Simulation summary

Compound & Space group & Case & Theory & Remark & Mean Fermi velocity [×10⁵ m/s] \\
\hline
tetragonal Pd3As & I-4, No. 82 & r²SCAN geometry & r2SCAN + SOC & - & 3.46 \\
rhombohedral ScRh3Si7 & R-3c, No. 167 & r²SCAN geometry & GGA-PBEsol & - & 3.84 \\
TiPtSi & Pnma & r2SCAN structure, axes b < a < c & GGA-PBEsol & - & 2.26 \\
HfIrGe & Pnma & r2SCAN structure, axes b < a < c & LAK & - & 3.07 \\
rutile niobium(IV) oxide & - & r²SCAN geometry & r2SCAN + SOC & the lattice has imaginary phonons at 295 K in one or more functionals & 4.87 \\
1T''-niobium(IV) telluride & - & relaxed using the r2SCAN functional, b the shortest axis and a the longest & LAK & without dispersion, so weakly bound layers or chains may lie too far apart & 3.61 \\
CuAu-type NaBi & - & r²SCAN geometry & LAK & without dispersion, so weakly bound layers or chains may lie too far apart; the lattice has imaginary phonons at 295 K in one or more functionals & 14.7 \\
orthorhombic ZrNbP & Pnma, No. 62 & relaxed using the r2SCAN functional, b the shortest axis and c the longest & LAK & - & 4.37 \\
orthorhombic LaAuAl & Pnma, No. 62 & relaxed using the r2SCAN functional, b the shortest axis and a the longest & LAK & - & 3.59 \\
cubic TiRe & Pm-3m, No. 221 & r²SCAN geometry & GGA-PBEsol & - & 7.71 \\
orthorhombic ScPtP & Pnma, No. 62 & relaxed using the r2SCAN functional, b the shortest axis and c the longest & r2SCAN meta-GGA & its Fermi surface is small, so slight doping could change this greatly & 3.95 \\
orthorhombic TiRuSi & Ima2, No. 46 & after r2SCAN structural relaxation, unit cell with c < a < b & r2SCAN meta-GGA & - & 2.86 \\
monoclinic Hf4CuSi4 & C2/m, No. 12 & relaxed using the r2SCAN functional, b the shortest axis and a the longest & GGA-PBEsol & - & 4.51 \\
hexagonal SrIn2 & P63/mmc, No. 194 & r²SCAN geometry & r2SCAN + SOC & - & 5.49 \\
orthorhombic BaRu3Sn6 & Cmcm, No. 63 & after r2SCAN structural relaxation, unit cell with c < a < b & r2SCAN + SOC & - & 4.08 \\
MnP-type MoAs & Pnma & r2SCAN structure, axes b < a < c & HSE06 hybrid DFT & - & 4.53 \\
orthorhombic La3Sn5 & Cmcm, No. 63 & relaxed using the r2SCAN functional, b the shortest axis and c the longest & LAK & - & 3.57 \\
cubic Li2PtGa & F-43m, No. 216 & r²SCAN geometry & r2SCAN + SOC & - & 9.75 \\
LaRu2As2 & I4/mmm & r2SCAN structure & r2SCAN meta-GGA & - & 5.37 \\
Y2Al3Si2 & C2/m & r2SCAN structure, axes b < c < a & LAK & - & 7.62 \\
orthorhombic Li2La2Ge3 & Cmcm, No. 63 & crystal structure from r2SCAN, cell edges a, c, b in order of increasing length & r2SCAN + SOC & - & 3.95 \\
LaNiAsO & P4/nmm & r2SCAN structure & LAK & - & 5.26 \\
MnP-type tungsten monophosphide & Pnma, No. 62 & relaxed using the r2SCAN functional, b the shortest axis and c the longest & HSE06 hybrid DFT & - & 5.55 \\
B19 WIr & Pmma & r2SCAN structure, axes b < a < c & r2SCAN meta-GGA & - & 6.88 \\